DFT results

At the GGA-PBEsol level, IrPt8 (I4/mmm) shows a density of states within about 0.2 eV of the Fermi level of 1.759 states/eV per atom.

According to PET-OMAD-S (machine-learned potential), TlLiKP (R3m, No. 160) has an elastic constant C44 of 9.73 GPa, a Poisson's ratio (Hill average) of 0.280, a longitudinal speed of sound in a polycrystal of 2.927 km/s, a transverse speed of sound in a polycrystal of 1.617 km/s and an elastic Debye temperature of 181.4 K.

According to GGA-PBEsol, Ga₇PAs₆ (R3m, No. 160) (fixed Al₇PAs₆ cell) has a mean electron effective mass of 0.03 m_e.

According to GGA-PBEsol, Al₄TlRh₅ (P4/mmm, No. 123) ([100]–[001] shear strain: +3.6%) has a calculated band gap of 0.00 eV.

According to GGA-PBEsol, SnLi₂O₃ (Cmc2₁, No. 36) (remark: without LO-TO splitting) has a highest zone-center phonon frequency of 678 cm-1.

According to PET-OMat-S (machine-learned potential), HfTiZr4Si4 (P4/m) has a volume of 18.2 Å³/atom.

At the r2SCAN meta-GGA level, Ca3MgW4O16 (C2) shows a volume of 12.5 Å³/atom.

At the SCAN level, Fe₂CaSi₂ (I4/mmm, No. 139) (external pressure of 2 GPa) shows a net magnetic moment of 0.79 μB/atom.